First-principles data

| Compound | Case | Method | Remark | Result |
|---|---|---|---|---|
| reaction Ir(acac)3* + O* → Ir(CH3C(O)CC(CH3)O)(acac)2* + OH* on Ir(111) precovered with 5.0 O per nm² | 1.61 nm² cell, acac: acetylacetonate | rev-vdW-DF2 | the barrier may be too high, as the path starts above the reactants' lowest state | C-H bond length in the transition state (breaking bond) 1.27 Å; transition-state H–O distance for the bond being formed 1.31 Å; ν_imag of the transition state (magnitude, slab frozen) 945 cm⁻¹; transition-state net Bader charge of the adsorbate -0.48 e; zero-point energy correction to the forward activation energy -0.15 eV |
| the reaction cymene* → cyclo[C(C(CH3)2)CHCHC(CH3)CHCH]* + H* on Ru(0001) | cymene: p-cymene | rev-vdW-DF2 | - | C-H bond length in the transition state (breaking bond) 1.45 Å; ν_imag of the transition state (magnitude, slab frozen) 746 cm⁻¹; transition-state net Bader charge of the adsorbate -0.40 e; zero-point energy correction to the forward activation energy -0.11 eV |
| the reaction CH2N* → HCN* + H* on Mo(321) | - | rev-vdW-DF2 | - | C-H bond length in the transition state (breaking bond) 1.57 Å; ν_imag of the transition state (magnitude, slab frozen) 1082 cm⁻¹; transition-state net Bader charge of the adsorbate -1.46 e; zero-point energy correction to the forward activation energy -0.17 eV |